{"compound": "MoCrC2 (molybdenum chromium carbide)", "space_group": "P-3m1", "method": "PBEsol", "atomic volume [Å³ per atom]": 9}
{"compound": "spinel MgGa2O4", "space_group": "Fd-3m", "system": "-2% biaxial strain in the (001) plane", "method": "GFN1-xTB (tight binding)", "atomic volume [Å³ per atom]": 11}